formula; case; functional; remark; result
OH-terminated m-HfO2(-111) (terminal OH: 2.3 nm⁻², bridging OH: 2.3 nm⁻²); "C atom (in C3H7Cl2Si; bonded to 2 H, C and Si) of the adsorbed product of the step O-H* + Si(nPr)Cl3 → O-Si(nPr)Cl2* + HCl, coverage 0.76 × 10¹⁴ cm⁻²"; r2SCAN ΔSCF on r2SCAN+rVV10 geometries; "its lab check passed, but had no case like this; the product may have lower forms"; C 1s core ionization energy (relative to the vacuum level of the surface with no adsorbate, calibrated using one experimental peak) 288.47 eV
ion-pair production in the gas phase (e + Mo(CO)4(PF3) → CO⁺ + Mo(CO)3(PF3)⁻ + e); -; PBE0-D3(BJ)//ωB97X-D3(BJ); not checked against measurements; thermodynamic threshold energy at 0 K 13.85 eV